Computed values

Within DFT (LDA), orthorhombic TiCuZnAl (Pmmm) is found to have an average volume per atom of 13.4 Å^3/atom.
tetragonal CrCu8 (I4/mmm) was studied in DFT (r2SCAN), where its density of states within about 0.2 eV of the Fermi energy equals 0.326 states/eV per atom, its near-E_F spin polarization equals -7.09 % and its maximum site-projected spin moment equals 3.553 μB.
Within rVV10, tetragonal Mg4Cu3Ga (P4/mmm) (at the lattice parameters of Mg4Au3Ga) (remark: doubtful) is found to have a density of states within about 0.2 eV of the Fermi energy of 0.353 states/eV per atom.
hexagonal Zr3Ti3Ge2As (P-62m) was studied in vdW-DF3-opt2, where its density of states within about 0.2 eV of the Fermi energy equals 0.383 states/eV per atom.
Within DFT (r2SCAN), hexagonal vanadium phosphide (P-6m2) is found to have a density of states within about 0.2 eV of the Fermi energy of 0.303 states/eV per atom, a Fermi velocity averaged over the Fermi surface of 2.833 10⁵ m/s, a Drude plasma energy ħω_p averaged over directions of 2.296 eV, an in-plane Drude plasma frequency of 2.023 eV, a Drude plasma frequency for light polarized along c of 2.763 eV and a direction-averaged ρλ of 31.36 10⁻¹⁶ Ω m².
Within DFT (PBEsol), rhombohedral AlB4N5 (R3m) (under 15 GPa pressure) (remark: without LO-TO splitting) is found to have a highest optical phonon frequency at Γ of 1292 cm^-1.
rhombohedral barium zirconate (R-3c) was studied in DFT (PBEsol), where its mass density equals 6.300 g cm⁻³, its mean nearest-neighbour distance equals 2.236 Å, its lattice parameter along the a axis equals 5.912 Å, its c-axis lattice parameter equals 14.45 Å and its mean Zr–neighbor distance (6 nearest neighbors) equals 2.094 Å. As measured, BaZrO3 (cubic perovskite, Pm-3m) has a density of 6.23 g/cm³ (theoretical density).
Within r2SCAN+rVV10, cubic NaMoTl2F6 (Fm-3m) (-1% isotropic strain within the (111) plane) is found to have a maximum site-projected spin moment of 1.950 μB, a strain-induced change in total energy of 0.695 meV per atom and an average in-plane stress (σ_xx + σ_yy)/2 (tensile > 0) of -0.719 GPa.
Within MACE-MPA-0 (machine-learned potential), VIr5 (Cmmm) is found to have a shear modulus (VRH average) of 210.8 GPa, a Hill Young's modulus E_H of 532.4 GPa, a ν_VRH of 0.263, a longitudinal acoustic velocity (polycrystalline average) of 5.778 km/s, a transverse elastic wave velocity in the polycrystal of 3.277 km/s and a Debye temperature from elastic constants of 447.3 K.
SbNS2F6 (C2/m) was studied in rVV10, where its wavenumber of the lowest-lying optical phonon at the Brillouin zone centre (negative if imaginary) equals 49.55 cm^-1.
Ge5Si3 (R3m) (+2.4% uniaxial strain along [11-20], other dimensions held) was studied in GFN1-xTB (tight binding), where its wavenumber of the lowest-lying optical phonon at the Brillouin zone centre (negative if imaginary) equals 49.40 cm^-1.
Within hybrid DFT (HSE06), triclinic Ta3NbAs4O4 (P1) is found to have a ΔE_f of -1.32 eV/atom.